Simulation summary

At the r2SCAN meta-GGA level, melt-quenched amorphous Ge0.16P0.15Te0.34Se0.35 (remark: a learned potential made the glass) shows a static dielectric constant of 13.9.
According to r2SCAN+rVV10, melt-quenched amorphous Ge0.24Si0.1Sb0.36S0.3 (remark: a learned potential made the glass) has a density of 4.351 g/cm³, a Young's modulus of 30.4 GPa, a mean coordination of 3.08, a mean bond length of 2.529 Å and a formation energy of -0.133 eV/atom.